LDA run on VMo3S6Se2 [Pm] finished: density of states within about 0.4 eV of the Fermi level = 0.325 states/eV per atom